Computed values

| compound | theory | remark | result |
|---|---|---|---|
| H diffusion along the Σ5 (210)[001] symmetric tilt grain boundary in bcc Mo | RPBE | the same calculation in r2SCAN missed its lab check | Q ∥ [001] (incl. any defect formation) 0.27 eV; Q ∥ [12̄0] (incl. any defect formation) 0.71 eV; activation energy in the easiest direction minus the bulk value 0.11 eV; effective boundary activation energy with segregation, Q_gb + E_seg, minus the bulk activation energy (lowest-Q direction) -0.72 eV |
| hydrogen diffusion along the (101̄3)[12̄10] symmetric tilt grain boundary in hexagonal close-packed ruthenium | r2SCAN | this method missed its lab check | Q ∥ [12̄10] (incl. any defect formation) 0.36 eV; Q ∥ [303̄2̄] (incl. any defect formation) 0.91 eV; activation energy in the easiest direction minus the bulk value -0.16 eV; effective boundary activation energy with segregation, Q_gb + E_seg, minus the bulk activation energy (lowest-Q direction) -0.40 eV |
| Ti diffusion along the Σ7 (321)[-111] symmetric tilt grain boundary in fcc Ir | r2SCAN | this method missed its lab check | Q ∥ [1̄11] (incl. any defect formation) 2.74 eV; Q ∥ [14̄5] (incl. any defect formation) 2.87 eV; activation energy in the easiest direction minus the bulk value -1.70 eV; effective boundary activation energy with segregation, Q_gb + E_seg, minus the bulk activation energy (lowest-Q direction) -1.72 eV |
| lattice diffusion of Ge in Rh | r2SCAN | this method missed its lab check | total activation energy for diffusion 3.08 eV |
| grain boundary diffusion of H along the Σ5 (210)[001] symmetric tilt grain boundary in fcc Cu | RPBE | the same calculation in r2SCAN missed its lab check | Q ∥ [001] (incl. any defect formation) 0.15 eV; Q ∥ [12̄0] (incl. any defect formation) 0.29 eV; activation energy in the easiest direction minus the bulk value -0.16 eV; effective boundary activation energy with segregation, Q_gb + E_seg, minus the bulk activation energy (lowest-Q direction) -0.38 eV |